* Mg5Y3 in I4/mmm, on the lattice of Mg5Sc3: DFT (PBEsol) 300 K lattice-scattering resistivity in the basal plane 53.39 μΩ·cm, phonon-induced electrical resistivity in the c direction at room temperature 45.96 μΩ·cm, λ$_e$-ph 0.356, 300 K electron mean free path 3.939 nm
* monoclinic ordered PbSnSeS$_{0.5}$Te$_{0.5}$ in Cm, (001) in-plane biaxial strain of +1%: PET-OMat-S (machine-learned potential) minimum optical phonon frequency ω$_{min}$ at the Γ point (imaginary modes negative) -44.75 cm^-1
* orthorhombic YScIn$_2$N$_4$ in Pmm2, -2% uniaxial deformation along [001]: GW (G0W0@HSE06) calculated lowest direct band-gap energy E$_{dir}$ 2.875 eV
* tetragonal K$_2$CdSiSe$_4$ in I$\bar{4}$: r2SCAN meta-GGA CBM effective mass 0.30 m_0
* hexagonal ScNiAl in P$\bar{6}$2m: r2SCAN meta-GGA mean density of states in a window of roughly ±0.2 eV centred on E$_F$ 0.757 states/eV per atom
* triclinic SnPbSe$_4$O$_{12}$ in P$\bar{1}$: r2SCAN meta-GGA (remark: doubtful) CBM effective mass 3.28 m_0
* triclinic CaAl$_2$SeTe$_3$ in P1: HISS+SOC volume per atom 33 Å³ per atom
* Ti2CN4 in P-3m1: DFT-LDA calculated lowest direct band-gap energy E$_{dir}$ 1.334 eV
* orthorhombic ZnPSe in Pmn2$_1$: revTPSS (remark: doubtful: it includes the strain energy of another functional's geometry) ΔH$_f$ -0.1 eV/atom
* tetragonal ordered Cd$_{0.6}$Mg$_{0.4}$Se$_{0.2}$Te$_{0.8}$ in I$\bar{4}$m2: DFT (PBEsol) volume per atom 32 Å³ per atom
* tetragonal Si$_4$C$_3$Ge in I$\bar{4}$2m: HSE06 hybrid DFT calculated lowest direct band-gap energy E$_{dir}$ 0.811 eV
* AlSb, (001) in-plane biaxial strain of -3.6%: r2SCAN meta-GGA (remark: doubtful: two programs disagree under PBEsol) κ$_L$ along the c axis at room temperature 58.21 W/m·K; vs measured: unstrained AlSb (zincblende, F-43m): thermal conductivity 57 W/(m K) (298 K)